DFT results

GFN1-xTB (tight binding) run on Zr₂Se₃S, freestanding sheet, biaxial in-plane strain ε = -1.5% finished: computed energy band gap = 0.67 eV
r2SCAN run on barium strontium zirconium oxide (BaSrZr₂O₆) in #38, +3% isotropic strain within the (001) plane finished: computed energy band gap = 3.45 eV